compound & system & functional & remark & net Hf GPC at 400 °C [atoms/nm²] & net Si GPC at 400 °C [atoms/nm²] \\
\hline
thermal ALD of HfSi on Si-terminated HfSi(210) (axes b < c < a) from HfCp2Cl2, then Si2H6 & doses: 10 Pa for 2 s then 100 Pa for 10 s, with 5 s purges & a mean-field microkinetic model on optB88-vdW//rev-vdW-DF2 (worse than guessing on published processes) & this model missed its lab check; the model has no sink for the precursor's carbon, so any that stays limits growth; no growth of HfSi, with solid SiC favoured; that may be false, as this functional puts deposition too far uphill & 0.00 & 0.00 \\